First-principles data

We ran HSE06 hybrid DFT on a W_{Hf}-Hᵢ pair in m-HfO₂ (charge -1, spin 1, about C1 symmetry, nucleus: O with 3 Hf at 2.07 to 2.16 Å and 1 W at 2.67 Å, 2.67 Å from the atom with the most spin) and found that its net p spin on the atom (in its PAW sphere) is 0.030 electrons.